Calculated properties

crystal	symmetry	theory	static refractive index n(0)	optical permittivity ε_opt	index of refraction at 589 nm	zero-frequency electronic birefringence Δn(0)	birefringence Δn at 589 nm	Abbe number
AgFeF₅	C2/c	r²SCAN+U shifted to the HSE06 gap	1.71	2.91	1.77	0.318	0.405	13